Calculations on loss of one Br atom from adsorbed SiBr2CH3 to the surface, forming SiBrCH3* and Br*, on Si-terminated Mo5Si3(110) with rev-vdW-DF2 (remark: the saddle is mainly another motion than the bond's breaking) yield a Si-Br distance in the transition state (breaking bond) of 2.44 Å, a magnitude of the transition state's imaginary frequency (rigid slab) of 10 cm-1, a net Bader charge on the adsorbate in the transition state of -0.31 e and a zero-point correction to the forward barrier of -0.01 eV.